Computed values

Crystal & Space group & Case & Method & Remark & Substitution energy [eV] \\
\hline
trigonal TlMgCsCl$_{6}$ & P312 & S on the Cl site (SCl), 1 in 18 & N12 & doubtful: it includes the strain energy of another functional's geometry & 2.69 \\